Calculated properties

antiferrodistortive TiSrO3, Ru_Ti, total magnetic moment 3 μB for q = +1 and 2 μB for q = 0
functional: HSE06 + one-dimensional multiphonon theory
remark: the carrier changes its orbital on the way; depends on the cell's size; may include a distortion of the host itself; depends on where the coupling is taken; such values missed their lab check badly, and real capture can be far faster
hole-capture cross section of the 0 charge state at room temperature, direct multiphonon process: 3.6e-19 cm²
hole-capture cross section of the 0 charge state at 150 K, direct multiphonon process: 2.4e-19 cm²
hole-capture cross section of the 0 charge state at 450 K, direct multiphonon process: 7.3e-19 cm²
direct multiphonon rate coefficient for hole capture at room temperature into the defect with initial charge q = 0: 2.3e-12 cm³/s
thermal activation energy of σ_p near 300 K, hole capture by the defect in charge state 0: 0.03 eV

alpha-Al2O3 (R-3c), Te_O, N↑ − N↓ equivalent to 1 μB at q = +3 and 0 μB at q = +2, higher-lying local minimum at q = +3
functional: DD-r²SCAN
remark: one charge is never the lowest (negative U)
mass-weighted atomic displacement between the relaxed +3 and +2 charge states: 2.43 amu^½ Å
maximum ionic displacement between the +3 and +2 charge states: 0.17 Å

monoclinic ZrO2, Al_Zr–C_O center, charge +2, spin 1/2, on the O site with 3 Zr at a mean 2.09 Å, about C1 symmetry, nucleus: O with 1 Al at 1.88 Å and 3 Zr at 2.19 to 2.30 Å, 2.72 Å from the atom with the most spin
functional: DD-PBE0 on HSE06 geometries
remark: the sign means little, as η is near 1
e²qQ/h for ¹⁷O: 0.92 MHz

gas-phase dissociation SnMe3(OMe) → SnMe2(OMe) + CH3
functional: CCSD(T)//ωB97X-D3(BJ)
remark: not checked against measurements
0 K bond dissociation energy: 2.97 eV

wurtzite AlN (P63mc), Si_Al–Zr_Al center, charge 0, spin 1, about C1 symmetry, nucleus: Si with 4 N at 1.71 to 1.79 Å, part of the defect, 3.2 Å from the atom with the most spin
functional: HSE06
remark: the isotropic part lacks core polarization
²⁹Si A-tensor principal component of least magnitude: -21.1 MHz
median-magnitude eigenvalue of A(²⁹Si): -22.9 MHz
²⁹Si A-tensor eigenvalue of greatest magnitude: -24.3 MHz

V_N–F complex near the SiO2/polar Al0.25Ga0.75N interface, 1.3 Å from interface 1 on the Al0.25Ga0.75N side, metal-face Al0.25Ga0.75N(0001) in contact with SiO2
functional: HSE06
remark: one site in one model
total spin magnetisation in charge state +1: 1 μ_B
d_min of the F atom (bond to Al, q = +1): 1.852 Å
intrinsic atomic orbital (IAO) partial charge of F in charge state +1: -0.48 e
max. Hirshfeld spin per atom (Ga, q = +1): 0.53 μ_B

non-crystalline GeSe2, one Cl2 molecule, lowest-energy interstitial site of one cell, centre 2.97 Å from the nearest pristine host atom, shortest contact with the host Cl···Se 2.90 Å
functional: r²SCAN+rVV10
remark: not checked against measurements; a learned potential made the glass; for the intact gas, which may also react with the glass
energy of solution from the gas phase (negative if energetically favourable): -0.32 eV
ZPE correction to E_sol: 0.02 eV

gaseous YH(tBu)2, name: bis(tert-butyl)hydridoyttrium
functional: ωB97X-D3(BJ)
Hirshfeld partial charge on yttrium: 0.61 e
Hirshfeld (stockholder) charge of the terminal H directly attached to the central Y: -0.28 e
Hirshfeld charge on each tert-butyl ligand: -0.17 e

Si2N2O (Cmc21), Pd migration by the interstitial mechanism, path: the lowest for long-range travel along one line, charge 0
functional: r2SCAN
remark: not checked against measurements
migration energy E_m at ΔV/V_0 = -1.5% (hydrostatic): 0.501 eV
migration energy E_m at ΔV/V_0 = +1.5% (hydrostatic): 0.387 eV
activation energy for migration under -2% biaxial strain in the (001) plane: 0.685 eV
activation energy for migration under +2% biaxial strain in the (001) plane: 0.279 eV
migration barrier E_m, uniaxially stressed along [100] to -1% strain: 0.461 eV
migration barrier E_m, uniaxially stressed along [100] to +1% strain: 0.424 eV

interstitial oxygen near the interface between amorphous Al2O3 and the underlying amorphous InGaZn4O7, 0.7 Å into the amorphous Al2O3 from interface 1, bonded to 1 Al + 3 Zn at charge +1, bonded to 1 Al + 1 Ga + 1 Zn at charge -2, Fermi level at the VBM of amorphous InGaZn4O7, against O2 molecules
functional: HISS
remark: one site in one model; the defect moves or rebonds away from this site; not converged with the cell's size; its depth differs with its charge; not checked against measurements
formation energy for a defect charge of +1: -0.29 eV

wurtzite GaN (P63mc), Li on Ga's site next to Mg on Ga's site, charge -1, C1 but nearly Cs symmetry
functional: r2SCAN
mean separation of the defect's lithium atom from 2 neighbouring nitrogen atoms: 1.979 Å
total spin magnetic moment: 2 μ_B

reactant-side complex (gas-phase ligand exchange, InH(CH3)2 + AlH3 → InH2(CH3) + AlH2(CH3)), singlet state
functional: PW6B95-D3(BJ)//ωB97X-D3(BJ)
remark: not checked against measurements
enthalpy minus the summed enthalpies of the isolated reactants, all at 298 K: -125.5 kJ/mol

amorphous In-Ga oxide (In:Ga = 1:1), O atom (bonded to 1 In and 2 Ga; 2.52 Å from the defect) at an O vacancy holding one H (charge +1; as H on metal; the missing O was bonded to 3 Ga; nearest metals Ga at 1.7 Å, Ga at 2.0 Å, Ga at 2.3 Å, Ga at 3.3 Å and In at 3.5 Å)
functional: r2SCAN
remark: not checked against measurements; a learned potential made the glass; without the cell's charged background, about 0.2 eV higher per unit of positive charge; with the core hole its sign may differ
initial-state contribution to the O 1s binding energy shift from the average over O atoms in the defect-free film: 0.30 eV
initial-state oxygen 1s core-electron binding energy minus that of the same atom without the defect: -0.20 eV

rutile SnO2 (P42/mnm), Ga on Sn's site next to Ga on Sn's site, in its lowest form at each charge
functional: HSE06
remark: the pair may not be bound; not checked against measurements
relaxation volume (charge state -2, electron reservoir at the VBM): -7.1 Å3
relaxation volume for q = -2, E_F at the CBM: -24.7 Å3
∂E^f/∂ε_biax, (001) plane, tensile ε > 0, q = -2, E_F = VBM: 60 meV/%
formation energy strain slope, uniaxial tension ∥ [100], q = -2, E_F − E_VBM = 0: 13 meV/%

a Si dangling bond (backed by three Si) with added H near the interface of HfO2/SiO2 on Si(001), 0.6 Å into the Si from interface 1, the upper (001) face of Si against SiO2
functional: r2SCAN
remark: one site in one model; a lower structure may be missing; the same calculation in HSE06 missed its lab check
H binding energy at fixed charge state q = 0 (free-atom reference, positive = bound): 3.46 eV
dissociation energy to release a free H atom with the Fermi level at the VBM of Si (positive if bound): 3.46 eV
binding energy relative to an isolated H atom with the Fermi level at Si midgap (positive = bound): 3.46 eV
energy required to remove H as a free atom with E_F at the bottom of the Si conduction band: 3.26 eV

CuAu-type In0.5Ga0.5As, C_As–Te_As center, In and Ga in alternate (001) planes (the real alloy is mostly random), charge 0, atom: Ga with 1 C at 2.00 Å, 2 As at 2.51 Å and 1 Te at 2.85 Å, 2.0 Å from the defect
functional: PBEsol ΔSCF on r²SCAN geometries
remark: such values missed their lab check, which had only other elements; one k-point can split like atoms by about 0.3 eV
binding-energy shift of the Ga 2p photoemission peak from its position in the defect-free material: 0.07 eV